Calculated properties

## InGaZnO4 (amorphous, low density, 5.24 g/cm³), O atom (bonded to 1 Ga and 2 Zn; 3.33 Å from the defect) at an O vacancy holding one H (charge +1; as H on metal; the missing O was bonded to 2 Ga and 2 Zn; nearest metals Ga at 1.8 Å, Ga at 1.9 Å, Zn at 2.6 Å, Zn at 3.3 Å and Zn at 3.6 Å)
DFT (r2SCAN) results
remark: not checked against measurements; a learned potential made the glass; without the cell's charged background, about 0.2 eV higher per unit of positive charge; with the core hole its sign may differ
O 1s XPS binding energy shift (initial-state approximation) referenced to the mean of all O sites in the defect-free film: -0.35 eV
initial-state contribution to the O 1s binding energy shift, referenced to the same atom with no defect present: 0.16 eV